{"compound": "InGaO3", "space_group": "R3c, No. 161", "method": "PBEsol", "mixing energy relative to In2O3 and Ga2O3 in the R-3c structure [meV atom⁻¹]": 21.30}